Simulation summary

crystal  symmetry  functional  result  measured
Li7BiS2  P41212, #92  r²SCAN+rVV10  theoretical density 3.13 g/cm3; energy relative to competing phases 37 meV/atom; cohesive energy 3.12 eV/atom  -
Ti2CN  P4/nmm, #129  r2SCAN meta-GGA  theoretical density 5.16 g/cm3; energy relative to competing phases 14 meV/atom; cohesive energy 6.94 eV/atom; density of states at the Fermi level 0.31 per eV per atom  -
MoSb12As11Te35I  Pm, #6  r²SCAN+rVV10  theoretical density 6.13 g/cm3; energy relative to competing phases 49 meV/atom; cohesive energy 2.75 eV/atom; density of states at the Fermi level 0.19 per eV per atom  -
BaPbS2  Amm2  r²SCAN+rVV10  theoretical density 5.75 g/cm3; cohesive energy 4.41 eV/atom  -
K2CuGaAs2  Ibam, #72  r²SCAN+rVV10  theoretical density 3.89 g/cm3; energy relative to competing phases 68 meV/atom; cohesive energy 2.96 eV/atom  -
CaNdAlO4  Pnma, #62  HSE06 hybrid DFT  theoretical density 4.47 g/cm3; energy relative to competing phases 2 meV/atom  CaNdAlO4 (K2NiF4 type, I4/mmm): density 5.52 g/cm³
K2SrB3CN2  C2, #5  r²SCAN+rVV10  theoretical density 1.77 g/cm3; cohesive energy 5.13 eV/atom; density of states at the Fermi level 0.225 per eV per atom  -
Na2Pd3Pt3GeSi3  Cm  r2SCAN meta-GGA  theoretical density 9.09 g/cm3; energy relative to competing phases 1 meV/atom; cohesive energy 4.76 eV/atom; density of states at the Fermi level 0.26 per eV per atom  -